Computed values

| Formula | System | Method | Remark | Desorption energy of the etch product [eV] |
|---|---|---|---|---|
| fluorinated α-phase Al2O3(0001) with 15.3 F per square nanometre | reaction Al(OCH3)2* + F* → Al vacancy + AlF(OCH3)2(g) at a top Al atom (originally bonded to 3 O and 3 F), 1.37 nm² cell | rev-vdW-DF2//r2SCAN+rVV10 | not checked against measurements; a state may be metastable | 4.57 |
| m-HfO2(-111) chlorinated to 9.2 Cl per nm² | reaction HfH* + 3 Cl* → Hf vacancy + HfHCl3(g) at a top Hf atom (originally bonded to 4 O and 3 Cl), 1.31 nm² cell | ωB97M-V//r2SCAN+rVV10 | not checked against measurements; includes the strain of a crowded layer; may include a rearrangement of the surface | 2.96 |